Calculated properties

[harmonic transition-state theory on rev-vdW-DF2] dissociation step *CH2CCHCCH2 → *CH2CCH + *CH2C on the (111) facet of Al3Sc terminated by both Al and Sc (remark: this method missed its lab check on barriers): log10 k_fwd (s⁻¹) at 200 °C = 2.6, log10 k_fwd (s⁻¹) at 300 °C = 4.6, log10 k_fwd (s⁻¹) at 400 °C = 6.0, base-10 logarithm of the per-site reverse rate constant in s⁻¹ at 300 °C and unit coverages = 5.2
[harmonic transition-state theory on optB88-vdW//rev-vdW-DF2] I elimination from cyclo[CH(SiI2)CHCHCHCH]* to give cyclo[CH(SiI)CHCHCHCH]* + I* on the Si-terminated (011) face of IrSi (b < a < c) (remark: the same calculation in rev-vdW-DF2 missed its lab check on barriers): log10 k_fwd (s⁻¹) at 200 °C = 11.2, log10 k_fwd (s⁻¹) at 300 °C = 11.5, log10 k_fwd (s⁻¹) at 400 °C = 11.6, base-10 logarithm of the per-site reverse rate constant in s⁻¹ at 300 °C and unit coverages = 11.6
[harmonic transition-state theory on r²SCAN+rVV10//rev-vdW-DF2] CH2C(O)O* + O* → CHC(O)O* + OH* on Rh(111) (remark: the same calculation in rev-vdW-DF2 missed its lab check on barriers; the slab's lower magnetic state isn't used): lg(kf/s⁻¹) at 200 °C, site-normalised, unit coverages = -4.8, lg(kf/s⁻¹) at 300 °C, site-normalised, unit coverages = -1.6, lg(kf/s⁻¹) at 400 °C, site-normalised, unit coverages = 0.6, base-10 logarithm of the per-site reverse rate constant in s⁻¹ at 300 °C and unit coverages = 2.5
[harmonic transition-state theory on rev-vdW-DF2] reaction CH3C* → CH3* + C* on Si-terminated ZrSi2(021) (axes c < a < b) (remark: this method missed its lab check on barriers): log10 k_fwd (s⁻¹) at 200 °C = -3.0, log10 k_fwd (s⁻¹) at 300 °C = -0.2, log10 k_fwd (s⁻¹) at 400 °C = 1.7, base-10 logarithm of the per-site reverse rate constant in s⁻¹ at 300 °C and unit coverages = -4.4
[harmonic transition-state theory on RPBE//rev-vdW-DF2] the reaction SiClF* → SiCl* + F* on Si-terminated NiSi2(111): log10 k_fwd (s⁻¹) at 200 °C = 5.5, log10 k_fwd (s⁻¹) at 300 °C = 6.7, log10 k_fwd (s⁻¹) at 400 °C = 7.6, base-10 logarithm of the per-site reverse rate constant in s⁻¹ at 300 °C and unit coverages = 4.9
[harmonic transition-state theory on r²SCAN+rVV10//rev-vdW-DF2] the reaction AlHBr2* → AlHBr* + Br* on Al-terminated Al3Ta(110) (remark: the same calculation in rev-vdW-DF2 missed its lab check on barriers): log10 k_fwd (s⁻¹) at 200 °C = 4.8, log10 k_fwd (s⁻¹) at 300 °C = 6.1, log10 k_fwd (s⁻¹) at 400 °C = 7.1, base-10 logarithm of the per-site reverse rate constant in s⁻¹ at 300 °C and unit coverages = 11.1, log10 of the fraction of gas-phase collisions with the surface that lead to reaction at 300 °C = 0.0
[harmonic transition-state theory on optB88-vdW//rev-vdW-DF2] the reaction CHC* → CH* + C* on Si-terminated HfSi(210) (axes b < c < a) (remark: the same calculation in rev-vdW-DF2 missed its lab check on barriers; the surface itself rearranges): log10 k_fwd (s⁻¹) at 200 °C = -1.8, log10 k_fwd (s⁻¹) at 300 °C = 0.8, log10 k_fwd (s⁻¹) at 400 °C = 2.7, base-10 logarithm of the per-site reverse rate constant in s⁻¹ at 300 °C and unit coverages = 3.5
[harmonic transition-state theory on r²SCAN+rVV10//rev-vdW-DF2] surface reaction Co(CH3C(O)CHC(CH2)O)_ads → Co_ads + CH3C(O)CHC(CH2)O_ads on Co/Si-terminated CoSi(100) (remark: the same calculation in rev-vdW-DF2 missed its lab check on barriers; the energy of spin polarization is rev-vdW-DF2's; may be too high, as its change with spin is borrowed; DFT didn't follow the whole path; the slab's lower magnetic state isn't used): log10 k_fwd (s⁻¹) at 200 °C = -1.8, log10 k_fwd (s⁻¹) at 300 °C = 0.9, log10 k_fwd (s⁻¹) at 400 °C = 2.7, base-10 logarithm of the per-site reverse rate constant in s⁻¹ at 300 °C and unit coverages = 6.6
[harmonic transition-state theory on r²SCAN+rVV10//rev-vdW-DF2] Al(CH3)3Cl(a) → Al(CH3)2Cl(a) + CH3(a) on the tungsten (110) surface (remark: the same calculation in rev-vdW-DF2 missed its lab check on barriers; a bond is so stretched that an adsorbate may be little more than its pieces; the barrier may be far too high, as the path may not begin at the reactant's lowest pose; the path may not begin at the reactant's pose): log10 k_fwd (s⁻¹) at 200 °C = -4.6, log10 k_fwd (s⁻¹) at 300 °C = -1.4, log10 k_fwd (s⁻¹) at 400 °C = 1.0
[harmonic transition-state theory on r²SCAN+rVV10//rev-vdW-DF2] the reaction CNH* → CN* + H* on Si-terminated tetragonal MoSi2(112) (remark: the same calculation in rev-vdW-DF2 missed its lab check on barriers): log10 k_fwd (s⁻¹) at 200 °C = 2.2, log10 k_fwd (s⁻¹) at 300 °C = 4.4, log10 k_fwd (s⁻¹) at 400 °C = 5.9, base-10 logarithm of the per-site reverse rate constant in s⁻¹ at 300 °C and unit coverages = -0.3
[harmonic transition-state theory on RPBE//rev-vdW-DF2] loss of one H atom from adsorbed CH3C(CH2)NC to the Ni(111) surface, leaving CH3C(CH)NC* and H*: log10 k_fwd (s⁻¹) at 200 °C = 11.0, log10 k_fwd (s⁻¹) at 300 °C = 11.5, log10 k_fwd (s⁻¹) at 400 °C = 11.9, base-10 logarithm of the per-site reverse rate constant in s⁻¹ at 300 °C and unit coverages = 7.9
[harmonic transition-state theory on r²SCAN+rVV10//rev-vdW-DF2] the reaction AlH2(N(CH3)2)* → AlH2* + N(CH3)2* on Al/Co-terminated CoAl(110) (remark: the same calculation in rev-vdW-DF2 missed its lab check on barriers; the slab's lower magnetic state isn't used): log10 k_fwd (s⁻¹) at 200 °C = -0.1, log10 k_fwd (s⁻¹) at 300 °C = 1.8, log10 k_fwd (s⁻¹) at 400 °C = 3.2, base-10 logarithm of the per-site reverse rate constant in s⁻¹ at 300 °C and unit coverages = 9.4, log10 of the fraction of gas-phase collisions with the surface that lead to reaction at 300 °C = 0.0
[harmonic transition-state theory on rev-vdW-DF2] decomposition of a surface-bound C6 chain to 2 CCC adsorbates on the (110) surface of molybdenum, chain-C6: a chain of bare carbon atoms (remark: this method missed its lab check on barriers): log10 k_fwd (s⁻¹) at 200 °C = -0.3, log10 k_fwd (s⁻¹) at 300 °C = 2.1, log10 k_fwd (s⁻¹) at 400 °C = 3.8, base-10 logarithm of the per-site reverse rate constant in s⁻¹ at 300 °C and unit coverages = 0.6
[harmonic transition-state theory on optB88-vdW//rev-vdW-DF2] reaction star-C4* → CCC* + C* on Ru/Si-terminated CsCl-type RuSi(110), star-C4: three bare carbon atoms around a fourth (remark: the same calculation in rev-vdW-DF2 missed its lab check on barriers): log10 k_fwd (s⁻¹) at 200 °C = 1.0, log10 k_fwd (s⁻¹) at 300 °C = 3.2, log10 k_fwd (s⁻¹) at 400 °C = 4.8, base-10 logarithm of the per-site reverse rate constant in s⁻¹ at 300 °C and unit coverages = 2.6
[harmonic transition-state theory on optB88-vdW//rev-vdW-DF2] loss of one H atom from adsorbed (CH3)3CNH2 to the Cu(111) surface, leaving CH3C(CH2)(CH3)NH2* and H* (remark: the same calculation in rev-vdW-DF2 missed its lab check on barriers): log10 k_fwd (s⁻¹) at 200 °C = -2.8, log10 k_fwd (s⁻¹) at 300 °C = -0.2, log10 k_fwd (s⁻¹) at 400 °C = 1.7, base-10 logarithm of the per-site reverse rate constant in s⁻¹ at 300 °C and unit coverages = 7.0, log10 of the fraction of gas-phase collisions with the surface that lead to reaction at 300 °C = -9.0
[harmonic transition-state theory on rev-vdW-DF2] dissociation step *CH3CH(CH3)NCHCH → *CH3CH(CH3)N + *C2H2 on the (111) facet of NiSi terminated by both Ni and Si (remark: this method missed its lab check on barriers; the surface itself rearranges): log10 k_fwd (s⁻¹) at 200 °C = -0.8, log10 k_fwd (s⁻¹) at 300 °C = 1.5, log10 k_fwd (s⁻¹) at 400 °C = 3.2, base-10 logarithm of the per-site reverse rate constant in s⁻¹ at 300 °C and unit coverages = 0.0
[harmonic transition-state theory on rev-vdW-DF2] the reaction CH2C(C)C(C)CHO* → CH2C(C)C(C)CO* + H* on Ru(0001) (remark: this method missed its lab check on barriers): log10 k_fwd (s⁻¹) at 200 °C = 6.9, log10 k_fwd (s⁻¹) at 300 °C = 8.1, log10 k_fwd (s⁻¹) at 400 °C = 9.0, base-10 logarithm of the per-site reverse rate constant in s⁻¹ at 300 °C and unit coverages = 7.7
[harmonic transition-state theory on optB88-vdW//rev-vdW-DF2] dissociation of adsorbed HF into adsorbed F and H on Si-terminated Mo3Si(110) (remark: the same calculation in rev-vdW-DF2 missed its lab check on barriers): log10 k_fwd (s⁻¹) at 200 °C = 9.3, log10 k_fwd (s⁻¹) at 300 °C = 9.7, log10 k_fwd (s⁻¹) at 400 °C = 10.0, base-10 logarithm of the per-site reverse rate constant in s⁻¹ at 300 °C and unit coverages = 1.5, log10 of the fraction of gas-phase collisions with the surface that lead to reaction at 300 °C = -2.3
[harmonic transition-state theory on optB88-vdW//rev-vdW-DF2] reaction RhCl(PF3)2* + AlCl2* → Rh(PF3)2* + AlCl3* on the Al/Rh-terminated RhAl(110) surface (remark: the same calculation in rev-vdW-DF2 missed its lab check on barriers; a lower minimum lies just before the saddle): lg(kf/s⁻¹) at 200 °C, site-normalised, unit coverages = 13.0, lg(kf/s⁻¹) at 300 °C, site-normalised, unit coverages = 13.0, lg(kf/s⁻¹) at 400 °C, site-normalised, unit coverages = 12.9
[harmonic transition-state theory on r²SCAN+rVV10//rev-vdW-DF2] reaction Ni(tmeda)Cl2* → Ni(CH3N(CH3)CH2CHN(CH3)CH3)Cl2* + H* on Ni-terminated δ-Ni2Si(100) (axes b < a < c), tmeda: tetramethylethylenediamine (remark: the same calculation in rev-vdW-DF2 missed its lab check on barriers; may be bound too weakly, as this method favours another spin): log10 k_fwd (s⁻¹) at 200 °C = 6.9, log10 k_fwd (s⁻¹) at 300 °C = 8.2, log10 k_fwd (s⁻¹) at 400 °C = 9.2, base-10 logarithm of the per-site reverse rate constant in s⁻¹ at 300 °C and unit coverages = -1.4, log10 of the fraction of gas-phase collisions with the surface that lead to reaction at 300 °C = 0.0
[harmonic transition-state theory on r²SCAN+rVV10//rev-vdW-DF2] loss of one H atom from adsorbed C2H2 to the Ir(111) surface, leaving CHC* and H* (remark: the same calculation in rev-vdW-DF2 missed its lab check on barriers): log10 k_fwd (s⁻¹) at 200 °C = 1.5, log10 k_fwd (s⁻¹) at 300 °C = 3.6, log10 k_fwd (s⁻¹) at 400 °C = 5.2, base-10 logarithm of the per-site reverse rate constant in s⁻¹ at 300 °C and unit coverages = 6.0, log10 of the fraction of gas-phase collisions with the surface that lead to reaction at 300 °C = 0.0
[harmonic transition-state theory on optB88-vdW//rev-vdW-DF2] the reaction CH3NH* → CH3* + NH* on Si/Ti-terminated Ti5Si3(0001) (remark: the same calculation in rev-vdW-DF2 missed its lab check on barriers; the program warned about an electronic state): log10 k_fwd (s⁻¹) at 200 °C = 5.4, log10 k_fwd (s⁻¹) at 300 °C = 6.8, log10 k_fwd (s⁻¹) at 400 °C = 7.8, base-10 logarithm of the per-site reverse rate constant in s⁻¹ at 300 °C and unit coverages = -11.2
[harmonic transition-state theory on rev-vdW-DF2] reaction C2* → 2 C* on Sc/Si-terminated ScSi(010) (axes c < a < b) (remark: this method missed its lab check on barriers): log10 k_fwd (s⁻¹) at 200 °C = -14.0, log10 k_fwd (s⁻¹) at 300 °C = -9.3, log10 k_fwd (s⁻¹) at 400 °C = -6.0, base-10 logarithm of the per-site reverse rate constant in s⁻¹ at 300 °C and unit coverages = 2.4
[harmonic transition-state theory on r²SCAN+rVV10//rev-vdW-DF2] Al(CH3)2ClI* + TiI3* → Ti(CH3)I3* + Al(CH3)ClI* step on the (110) surface of Al3Ti with Al termination (remark: the same calculation in rev-vdW-DF2 missed its lab check on barriers; may include the slab's own magnetism; only an estimate, as no saddle converged): lg(kf/s⁻¹) at 200 °C, site-normalised, unit coverages = 1.5, lg(kf/s⁻¹) at 300 °C, site-normalised, unit coverages = 3.2, lg(kf/s⁻¹) at 400 °C, site-normalised, unit coverages = 4.4, base-10 logarithm of the per-site reverse rate constant in s⁻¹ at 300 °C and unit coverages = -0.2
[harmonic transition-state theory on RPBE//rev-vdW-DF2] the reaction RhCl(CO)* → RhCl* + CO* on Si-terminated MnP-type RhSi(011) (axes b < a < c) (remark: the barrier may be far too high, as the path may not begin at the reactant's lowest pose): log10 k_fwd (s⁻¹) at 200 °C = 4.0, log10 k_fwd (s⁻¹) at 300 °C = 5.5, log10 k_fwd (s⁻¹) at 400 °C = 6.6, base-10 logarithm of the per-site reverse rate constant in s⁻¹ at 300 °C and unit coverages = 11.5
[harmonic transition-state theory on rev-vdW-DF2] PF3_ads → PF2_ads + F_ads on aluminum-terminated RuAl(100) (remark: this method missed its lab check on barriers; an adsorbate has partly split; the saddle has no imaginary mode on a rigid slab): log10 k_fwd (s⁻¹) at 200 °C = 12.0, log10 k_fwd (s⁻¹) at 300 °C = 12.0, log10 k_fwd (s⁻¹) at 400 °C = 12.1
[harmonic transition-state theory on rev-vdW-DF2] reaction Al(CH3CH(CH2)CH3)3I* + TiI3* → Al(CH3CH(CH2)CH3)2I* + Ti(CH3CH(CH2)CH3)I3* on Al-terminated γ-TiAl(110) (remark: this method missed its lab check on barriers): lg(kf/s⁻¹) at 200 °C, site-normalised, unit coverages = -0.4, lg(kf/s⁻¹) at 300 °C, site-normalised, unit coverages = 1.8, lg(kf/s⁻¹) at 400 °C, site-normalised, unit coverages = 3.2, base-10 logarithm of the per-site reverse rate constant in s⁻¹ at 300 °C and unit coverages = 0.2
[harmonic transition-state theory on r²SCAN+rVV10//rev-vdW-DF2] bond-breaking step that turns adsorbed Hf(NH2)Cl4 into adsorbed Hf(NH2)Cl3 plus chlorine adatom on Hf/N-terminated HfN(100) (remark: the same calculation in rev-vdW-DF2 missed its lab check on barriers; the program warned about an electronic state): log10 k_fwd (s⁻¹) at 200 °C = 4.9, log10 k_fwd (s⁻¹) at 300 °C = 6.3, log10 k_fwd (s⁻¹) at 400 °C = 7.2, base-10 logarithm of the per-site reverse rate constant in s⁻¹ at 300 °C and unit coverages = 2.1
[harmonic transition-state theory on r²SCAN+rVV10//rev-vdW-DF2] the reaction Al(CH3CH(CH2)CH3)2(acac)* → Al(CH3CH(CH2)CH3)2* + acac* on Al/Ni-terminated NiAl(110), acac: acetylacetonate (remark: the same calculation in rev-vdW-DF2 missed its lab check on barriers; only an estimate, as no saddle converged): log10 k_fwd (s⁻¹) at 200 °C = 2.9, log10 k_fwd (s⁻¹) at 300 °C = 5.0, log10 k_fwd (s⁻¹) at 400 °C = 6.5, base-10 logarithm of the per-site reverse rate constant in s⁻¹ at 300 °C and unit coverages = 5.4, log10 of the fraction of gas-phase collisions with the surface that lead to reaction at 300 °C = -3.8
[harmonic transition-state theory on rev-vdW-DF2] Ta(CH3)2Cl2* + NH3* formation from Ta(CH3)2(NH3)Cl2* on the (10-11) plane of ε-TaN with a terminating N layer (remark: this method missed its lab check on barriers; a stray imaginary mode, so a lower structure may lie near): log10 k_fwd (s⁻¹) at 200 °C = 5.0, log10 k_fwd (s⁻¹) at 300 °C = 6.5, log10 k_fwd (s⁻¹) at 400 °C = 7.6, base-10 logarithm of the per-site reverse rate constant in s⁻¹ at 300 °C and unit coverages = -0.6
[harmonic transition-state theory on rev-vdW-DF2] bond-breaking step that turns adsorbed TiI2 into adsorbed TiI plus iodine adatom on N/Ti-terminated TiN(100) (remark: this method missed its lab check on barriers; the saddle has no imaginary mode on a rigid slab): log10 k_fwd (s⁻¹) at 200 °C = -1.6, log10 k_fwd (s⁻¹) at 300 °C = 0.8, log10 k_fwd (s⁻¹) at 400 °C = 2.5, base-10 logarithm of the per-site reverse rate constant in s⁻¹ at 300 °C and unit coverages = 10.7
[harmonic transition-state theory on RPBE//rev-vdW-DF2] the reaction SiCl2I* → SiCl2* + I* on Si-terminated tetragonal WSi2(112) (remark: the saddle has no imaginary mode on a rigid slab; the surface itself rearranges): log10 k_fwd (s⁻¹) at 200 °C = 7.6, log10 k_fwd (s⁻¹) at 300 °C = 8.4, log10 k_fwd (s⁻¹) at 400 °C = 9.0, base-10 logarithm of the per-site reverse rate constant in s⁻¹ at 300 °C and unit coverages = 5.6